First-principles data

formula, space group, system, functional, remark, result
amorphous Ga-Zn mixed oxide with a molar Ga-to-Zn ratio of 1:1, -, "O atom (neighbours Ga at 1.82 Å (which has 3 O), Zn at 1.98 Å (4 O), Zn at 2.02 Å (5 O), Zn at 2.34 Å (5 O); 3.15 Å from the defect) at an O vacancy (charge +1; the missing O was bonded to 2 Ga and 1 Zn; nearest metals Ga at 1.8 Å, Zn at 2.2 Å, Ga at 2.9 Å, Zn at 2.9 Å and Ga at 3.2 Å)", HSE06 on r²SCAN geometries, a learned potential made the glass; this form is never the stable one in HSE06, s-channel spin population in the atom's projector augmented-wave sphere 0.005 electrons; on-site p spin magnetisation within the PAW radius 0.058 electrons
CuAu-ordered GaAlAs2, -, "Mn atom occupying a Ga lattice site (Mn_{Ga}), ordered phase of the alloy", r2SCAN, -, Bader charge of the Mn atom in charge state 0 0.95 e; Bader charge of the Mn atom in charge state -1 0.95 e
"CH3CH2CH2/PtSi(011), Si-terminated, axes b < a < c", -, -, rev-vdW-DF2, this method missed its lab check, ΔEf [CH4(g)/H2(g) reference] 0.62 eV
hydrolytic cleavage of the Si–O bond in a SiF3-OGe(OH)3 cluster representing the oxide of SiGe in water, -, "in neat water with 3 additional explicit waters, associative route", ωB97M-V/SMD//B3LYP-D4, this method missed its lab check, "relative electronic energy of the pre-reactive complex (separated reactants set to zero) -45.9 kJ/mol; ΔE_elec of TS1 (Si-O formation) vs. separated reactants -43.4 kJ/mol; first-intermediate (adduct) electronic energy relative to the free reactants -55.1 kJ/mol; electronic energy of TS2 (H transfer) relative to the separated reactants -44.7 kJ/mol; ΔE_elec of INT2 (adduct) vs. separated reactants -64.9 kJ/mol; E_elec(TS3, H transfer) − ΣE_elec(isolated reactants) -43.1 kJ/mol"
AlSb, F-43m, interstitial Cr, r²SCAN+rVV10 with HSE06 band edges, a lower state may be missing; a charge may not be stable; a further charge may be stable, max. stable charge state q 2 e
unsupported 8-cation-layer HfO2 (-101) slab cleaved from the monoclinic P21/c phase, -, with 1 NH in place of 1 O per face in a 35 Å² surface unit cell, one-shot HSE06 on r²SCAN+rVV10 orbitals and geometries, this method missed its lab check; sensitive to the arrangement of H; the k-mesh can miss a band edge, IE from the bulk valence band edge (two-face mean) 7.14 eV
Au, Fm-3m, "free-standing 0.95 nm thick (111) film, 4 atomic layers, 300 K, current along [1-21]", PBEsol on rescaled r²SCAN geometries, not checked against measurements, ballistic conductance per unit width 10.7 G₀/nm; ballistic conductance per unit area 0.879 ×10¹⁵ S/m²; per-area ballistic conductance ratio (G/A)/(G/A)_bulk 0.995; σ/σ_bulk (same constant τ) 1.02
a-SiO2 slab with 4.1 surface OH per nm², -, "reaction O-H* + GeCl4 → O-GeCl3* + HCl, simulation cell cross-section 1.45 nm²", ωB97M-V//r²SCAN+rVV10, r2SCAN+rVV10 missed its lab check on barriers; a higher saddle may lie on the way; one patch of a glass that a learned potential made; the slab has a lower form, "transition-state level, with the zero of energy at the separated reactants 0.50 eV"